DFT results

[HSE06] Sr3NiPtO6 (10-11) in #167, Sr-terminated, with O beneath, from the bulk band edges: E_vac − E_VBM = 4.6 eV
[r2SCAN] BeGeN2 (010) in #33, BeGeN2-terminated, with BeGeN2 beneath, from the bulk band edges: E_vac − E_VBM = 6.4 eV